DFT results

## NiAl (nickel monoaluminide) (Pm-3m), sheared along [11-1] on (112), cell otherwise free to relax
DFT-r2SCAN results
remark: past the first instability in r2SCAN
min. Ni-Al distance at max. stress (neighbors defined at zero strain): 2.44 Å
longest Ni-Al distance at maximum stress among pairs that are neighbours in the undeformed lattice: 2.87 Å
shortest Ni–Ni bond length at peak stress among bonds present in the unstrained crystal: 2.58 Å
largest separation of initially neighboring nickel atoms at the highest stress reached: 3.12 Å
shortest Al–Al bond length at peak stress among bonds present in the unstrained crystal: 2.58 Å
largest separation of initially neighboring aluminum atoms at the highest stress reached: 3.12 Å